Computed values

* Ni2AlSi (Pmc21): GGA-PBE net magnetic moment μ 0.00 Bohr magnetons per atom
* CsLi3ICl3 (P-62c): GGA-PBE net magnetic moment μ 0.00 Bohr magnetons per atom
* B4O3N2 (Imm2): r²SCAN net magnetic moment μ 0.00 Bohr magnetons per atom
* BaRh2Ge2 (I4/mmm): r2SCAN+rVV10 net magnetic moment μ 0.00 Bohr magnetons per atom
* SrFe2AsN (Cmcm): r²SCAN net magnetic moment μ 0.00 Bohr magnetons per atom
* RbEuO2 (R-3m): GGA-PBE net magnetic moment μ 1.50 Bohr magnetons per atom
* silver oxide (Ag2O) (R-3m): GGA-PBE net magnetic moment μ 0.14 Bohr magnetons per atom
* Mn2Ni4Al2H (P4mm): r²SCAN net magnetic moment μ 1.00 Bohr magnetons per atom